DFT results

Calculations on La2FeCrO6 (P21/c) with HSE06 yield a computed energy band gap of 3.19 eV.

Calculations on Ni2(SeO3)(SeO4) (Cm) with HSE06 yield a computed energy band gap of 4.92 eV.

With HSE06, we obtain for trigonal NaRhTe₂ (No. 164) a computed energy band gap of 0.72 eV.

With HSE06, we obtain for triclinic MgIn₂VO₆ (No. 1) a computed energy band gap of 2.66 eV.